{"formula": "monoclinic B3F13O2", "sg": "#5", "xc": "r2SCAN+rVV10", "net magnetic moment μ [μ_B/atom]": 0.00}
{"formula": "rhombohedral Al3Ge3Y", "sg": "#148", "xc": "Meep, on r2SCAN", "dense-line contrast of the mask [%]": 91.6, "reticle-induced offset in best focus between two pitches [nm]": 14.8}
{"formula": "BaPdP2O7", "sg": "C2/c", "xc": "r2SCAN+rVV10", "net magnetic moment μ [μ_B/atom]": 0.00}
{"formula": "orthorhombic AlBiTe", "sg": "#62", "xc": "optB88-vdW", "atomic volume [Å³ per atom]": 32.8}
{"formula": "rhombohedral Bi3S4(0001)", "sg": "#166", "xc": "r2SCAN+D4", "surface energy per unit area [J/m^2]": 0.12}
{"formula": "cubic InNb6Sb(201)", "sg": "#200", "xc": "r2SCAN", "workfunction [eV]": 4.12}
{"formula": "TiAl4C4", "sg": "P-3m1", "xc": "r2SCAN", "ΔHf [eV/atom]": -0.34}
{"formula": "cubic Cs4SiTe4", "sg": "#218", "case": "temperature: 300", "xc": "Boltzmann equation in PET-MAD, on a structure that the potential relaxed and DFT didn't", "mean LTC at 300 K (phonon Boltzmann equation, machine-learned force field) [W/m·K]": 0.46, "phonon thermal conductivity in the direction of highest conductivity at 300 K from Boltzmann transport calculations with an ML potential [W/m·K]": 0.46, "lowest directional lattice thermal conductivity at 300 K from the Boltzmann transport equation with a machine-learning interatomic potential [W/m·K]": 0.46, "ratio of maximum to minimum directional lattice thermal conductivity at 300 K from the Boltzmann transport equation with a machine learning interatomic potential": 1.00, "average lattice thermal conductivity without isotope scattering at 300 K from the Boltzmann transport equation with a machine-learned interatomic potential [W/m·K]": 0.47, "mean relative phonon linewidth at 300 K (BTE, machine-learning potential) [%]": 3.30}
{"formula": "tetragonal As2Ge7Zn", "sg": "#119", "xc": "r2SCAN", "bulk elastic modulus [GPa]": 70}
{"formula": "tetragonal K3O12RbTa4", "sg": "#123", "xc": "r2SCAN", "net magnetic moment μ [μ_B/atom]": 0.00}
{"formula": "orthorhombic Al8Ni6SiTb2Zn", "sg": "#65", "xc": "r2SCAN", "atomic volume [Å³ per atom]": 14.9}
{"formula": "BiAsO3", "sg": "P21/c", "xc": "HSE06+D3", "net magnetic moment μ [μ_B/atom]": 0.00}
{"formula": "tetragonal TiNF (titanium nitride fluoride)", "sg": "#129", "xc": "r2SCAN+rVV10", "ΔHf [eV/atom]": -2.54}
{"formula": "tetragonal BO4W", "sg": "#141", "case": "temperature: 300, grain: 20", "xc": "r2SCAN+U", "Γ_4ph/Γ_total of heat-carrying phonons at 300 K (r2SCAN+U, BTE) [%]": 3.0, "MFP above which phonons contribute half of κL at 300 K from the Boltzmann transport equation with r²SCAN+U [nm]": 147.1}
{"formula": "monoclinic Cr2LiTe4", "sg": "#12", "xc": "r2SCAN", "bulk elastic modulus [GPa]": 32}
{"formula": "PbAl2Si2O8", "sg": "C2/c", "case": "temperature: 300", "xc": "Boltzmann equation in PET-MAD, on a structure that the potential relaxed and DFT didn't", "wave-like tunneling fraction of κL at 300 K from the Boltzmann transport equation with a machine learning potential [%]": 55.56, "four-phonon scattering fraction for heat-carrying phonons at 300 K (BTE, MLIP) [%]": 13.4, "mean free path above which phonons carry half of the heat at 300 K (Boltzmann transport, machine-learned potential) [nm]": 1.2, "lattice contribution to the a-axis thermal conductivity at 300 K (MLFF + BTE) [W/m·K]": 1.23, "κL along b at 300 K (BTE, MLIP) [W/m·K]": 1.10, "lattice thermal conductivity along the c axis at 300 K (BTE, MLIP) [W/m·K]": 1.51}